First-principles data

Compound & Space group & System & Functional & Remark & Result \\
\hline
orthorhombic Au4Sn2BiSb & Cccm & - & LDA & doubtful: it includes the strain energy of another functional's geometry & energy per atom referenced to the I4/mmm atomic arrangement -2.378 meV/atom \\
LuMn2Sn2 & I4/mmm & -4.5% biaxial strain in the (100) plane & HISS & not the ground state & average volume per atom 22 Å^3/atom \\
hexagonal Cu6Sn2BiSb & P-6m2 & - & LDA & - & E_f 0.2 eV per atom \\
orthorhombic TaIr2 & Cmcm & - & r²SCAN & - & E_f -0.7 eV per atom \\
Hf2Ti2SnS10 & C2/m & +1.6% biaxial strain in the (100) plane & r2SCAN+D3(BJ) & - & CBM effective mass 0.77 m0 \\
triclinic C26H12S8 & P-1 & - & PBEsol+D3 & doubtful: the cell may not be fully relaxed & calculated E_gap 1.5 eV \\
rhombohedral Sn7Pb6Si & R3m & - & PET-MAD-S 1.6 (machine-learned potential) & - & elastic stiffness coefficient c44 13.56 GPa; Poisson's ratio (Hill) 0.321; aggregate compressional wave velocity VP 2.929 km/s; transverse acoustic velocity vT in polycrystalline form 1.503 km/s; Debye temperature from elastic wave velocities 150.7 K \\
cubic Co7Al & Fm-3m & - & GGA-PBEsol & - & elastic stiffness coefficient c44 139.9 GPa; maximum atom-resolved spin moment 1.498 μB; Poisson's ratio (Hill) 0.321 \\